DFT results

Formula, Symmetry, Method, Calculated band gap E_g [eV]
Sr6RhSb2, P-62m, r2SCAN+rVV10, 0.0
tetragonal intermetallic MgZrPd4Zn2, No. 123, DFT-r2SCAN, 0.0